Simulation summary

| formula | symmetry | system | functional | remark | local spin population from Voronoi analysis [electrons] |
|---|---|---|---|---|---|
| diamond cubic Si | Fd$\bar{3}$m | calcium in an interstitial position, charge 0, spin 1, about C3v symmetry, nucleus: Si with 4 Si at 2.34 to 2.49 Å and 1 Ca at 2.82 Å, 2.82 Å from the atom with the most spin, mean of 3 alike | PBEsol on HSE06 geometries | probably depends on the cell's size | 0.044 |